Crystal	Symmetry	Theory	E_exf (RPA) [meV/Å²]
triclinic SiH2P2O8	P1	the RPA on parting layers (on PBEsol's orbitals, with r²SCAN+rVV10's spacing and relaxation)	28.3